Simulation summary

Calculations on a (100) slab of orthorhombic CsRb4Br5 in Immm, no. 71 (film thickness 9.8 Å) with HSE06 yield a mean distance to the closest neighbouring atom of 3.384 Å, a slab thickness between the outermost nuclei of 7.467 Å and a shortest interatomic distance of 3.331 Å.
With r2SCAN, we obtain for neutral antisite molybdenum on the zirconium sublattice (site 2 of 2) in rhombohedral Hf2Zr2MoC5 in R3m, no. 160 (30-atom simulation cell) an avg. 1NN radial relaxation around the defect (+ outward, − inward) of -0.060 Å and a maximum change in position of a host atom of 0.117 Å.
Calculations on a (110) slab of cubic AuSb in Fm-3m, no. 225 (film thickness 6.0 Å) with PET-MAD-S 1.6 (machine-learned potential) yield a surface energy γ of 0.51 J/m2.
Calculations on iridium at the strontium position in tetragonal distrontium stannate in P4_2/ncm, no. 138 (1 of 8 replaced) with PBEsol+SOC yield a net spin magnetization integrated over the cell of 0.963 μ_B, a maximum site-projected spin moment of 0.549 μ_B and a largest orbital moment magnitude on any atom of 0.117 μ_B.